First-principles data

formula, symmetry, functional, result
Ga23TaB8N32, P1, HSE06, largest atomic moment 0.59 μB; magnetisation 0.03 T
K2Nb6P3S6, P63/mcm, r2SCAN, density 4.59 g/cm³; energy above competing phases 12 meV/atom; cohesive energy 5.33 eV/atom; states at Fermi level 0.17 per eV per atom